Crystal  Symmetry  Case  Method  Shortest interatomic distance to Sn at the core in charge state +1 [angstrom]  Löwdin atomic charge of Sn at the dislocation core (defect charge state +1) [e]  Distance r from the core center, most stable site, charge state +1 [angstrom]  Excess Voronoi volume of its most stable site in the clean dislocation core, for charge state +1 [%]
cubic GaAs  F-43m, #216  Sn substituting for Ga at the As-core vacancy-type Frank partial dislocation, partial with b = 1/3⟨111⟩ bounding a (111) stacking fault, ξ ∥ ⟨110⟩, lowest-energy core of those found, 1 defect per 16.0 Å of line length  r2SCAN  2.59  0.49  1.6  2.6